Simulation summary

- gas-phase dissociation MoCp(CO)⁺ → MoCp + CO⁺: ωB97M-V//ωB97X-D3(BJ) (remark: not checked against measurements) dissociation energy (T = 0 K) 9.90 eV
- the transition state of the gas-phase addition MoO2Br2 + HCl → MoO(OH)Br2Cl, singlet path: ωB97X-D3(BJ) r(H–Cl) for the bond being broken 1.62 Å, Mayer bond index of the breaking H···Cl bond 0.42, incipient Mo–Cl bond distance 2.74 Å, forming-bond Mo-Cl Mayer BO 0.54, incipient H–O bond distance 1.17 Å, forming-bond H-O Mayer BO 0.50
- a-InGaZnO (In:Ga:Zn = 5:1:6), O atom (bonded to 2 In and 1 Zn at 1.89 to 2.03 Å), defect-free, quenched sample 3: r²SCAN (remark: such values missed their lab check; a learned potential made the glass) electric quadrupole coupling constant C_Q of the O-17 nucleus 5.46 MHz, EFG tensor asymmetry 0.04
- reaction Mo(PhMe)2(g) + 6 CH3CH(CH3)OH(g) → Mo(s) + 6 CH3C(CH3)O(g) + 14/3 CH3CHCH2(g): ωB97M(2) with measured sublimation enthalpies (remark: the same calculation in ωB97M-V missed its lab check) heat of reaction at 298 K (ΔH) 2.36 eV
- otherwise H-covered 4H-SiC(11-20), reaction C2H4(g) → C2H4* (addition to dangling bonds; one C atom bonds to the bare site) at a bare Si atom, a neighbouring C bears H, 1.07 nm² cell: r2SCAN+rVV10 (remark: this method missed its lab check on barriers; no saddle was found) E_a from the start of the path 0.00 eV
- oxidation of the Ge–Si bond in the SiGe cluster model Ge(SiH3)(OH)2-SiH3 by H2O2 in aqueous solution, 6 further explicit waters, etchant at 1 mol/L, an alternative to the lowest path found, multistep oxidation: ωB97M-V/C-PCM//B3LYP-D4 (remark: this method missed its lab check; ωB97M-V's barriers for Ge and SiGe are far above those from measured etch rates) ΔG‡(25 °C, largest rise from reactants or any earlier minimum) 103.4 kJ mol⁻¹
- Ag in place of one Si atom in the top plane of the Si-terminated NbSi2(10-12) surface: RPBE on rescaled rev-vdW-DF2 geometries (remark: the same calculation in rev-vdW-DF2 missed its lab check on pure metals) ΔE_sub (Ag from Ag(s), Si to Si(s)) 1.28 eV, energy change on moving the impurity to this site from an equivalent site 4.1 Å below the surface -1.21 eV
- amorphous Al2O3 with 7.2 OH per nm², reaction C4H4N* + H2 → pyrrole + H* at a full inhibitor layer of pyrrole (bound by pyrrole + OH* → C4H4N* + H2O; 2.7 per nm²), 1.11 nm² cell, gas at 10 Pa: transition-state theory on optB88-vdW//r2SCAN+rVV10 (remark: r2SCAN+rVV10 missed its lab check on layers' densities and losses; one patch of a glass that a learned potential made; the slab has a lower form) E_A (Arrhenius) for volatile product desorption at 250 °C 0.69 eV, log10 k in s⁻¹ for the product desorption step at 250 °C 9.5
- HZO (Pc), Ta_Hf, polar orthorhombic phase, Hf and Zr in alternate (001) planes, charge +1, atom: Hf with 7 O at 2.03 to 2.24 Å, 3.8 Å from the defect: HSE06 ΔSCF on r2SCAN geometries (remark: such values missed their lab check, which had only other elements; the frozen core may make Hf's shifts 10 to 20% too large) Hf 4f core-electron binding energy shift (ΔCEBE) relative to the pristine lattice 0.20 eV
- gaseous RhCl(CO)2, 10 Pa in 100 Pa of N2: ωB97M-V//PBE0-D3(BJ) (remark: not checked against measurements) log10 of the thermodynamic equilibrium fraction of formula units found as monomers at T = 100 °C -10.3, log10 of the thermodynamic equilibrium fraction of formula units found as monomers at T = 200 °C -6.6, log10 of the thermodynamic equilibrium fraction of formula units found as monomers at T = 300 °C -4.2, log10 of the thermodynamic equilibrium fraction of formula units found as monomers at T = 400 °C -2.5
- β-Si3N4(0001) (NH2: 6.0 nm⁻², NH: 6.0 nm⁻²), band of the N-N stretch of NH2 bonded to N (mixed with the skeletal bend at Mo bonded to four F and two N; one mode per cell) at the reacting site after the step N-MoF5* + N2H4 → N-MoF4(NHNH2)* + HF (earlier: MoF6 binds at N-H and loses F as HF; one surface proton had also moved), 1.5 nm² cell: rev-vdW-DF2 (remark: not checked against measurements; the product may have lower forms) out-of-plane IR intensity per cell 0.1 km/mol
- amorphous In-Ga-Zn oxide (In:Ga:Zn = 2:1:3), H atom (neighbours Zn at 1.59 Å (which has 3 O), Zn at 1.84 Å (4 O); nearest O at 2.75 and 2.89 Å) at an O vacancy holding one H (charge +1; as H on metal; the missing O was bonded to 1 In and 2 Zn; nearest metals Zn at 2.0 Å, Zn at 2.2 Å, In at 2.5 Å, Zn at 3.0 Å and In at 3.1 Å): LAK on r2SCAN geometries (remark: such values missed their lab check, which had only other elements; a learned potential made the glass) electric quadrupole coupling constant C_Q of the ²H nucleus 0.062 MHz, EFG tensor asymmetry 0.39
- the antiphase boundary on (0 0 1) with displacement vector 1/2[1 -1 0] in L12 Al3Lu: RPBE (remark: not checked against measurements) antiphase domain boundary energy 0.319 J m-2
- amorphous InGaZnO4 (a-InGaZnO4), O atom (bonded to 2 Ga and 1 Zn at 1.84 to 1.95 Å), defect-free, quenched sample 6: r2SCAN with semicore states (remark: such values missed their lab check; a learned potential made the glass) electric quadrupole coupling constant C_Q of the O-17 nucleus 3.75 MHz
- tellurium–tungsten neutral-atom pair in isolation, lowest electronic state found, head-on collision, by centre-of-mass energy: scalar-relativistic ωB97M-V (remark: not checked against measurements; lacks spin-orbit coupling, which matters here) closest-approach distance at 1 eV 1.975 Å, closest-approach distance at 3 eV 1.904 Å, closest-approach distance at 10 eV 1.753 Å, closest-approach distance at 30 eV 1.548 Å, closest-approach distance at 100 eV 1.261 Å
- c-silicon, Ga_Si–V_Si pair, charge 0, spin 1/2, about Cs symmetry, nucleus: Si with 4 Si at 2.36 Å, 5.91 Å from the atom with the most spin, mean of 2 alike: r2SCAN on HSE06 geometries site spin magnetisation (Voronoi-cell integration) 0.016 electrons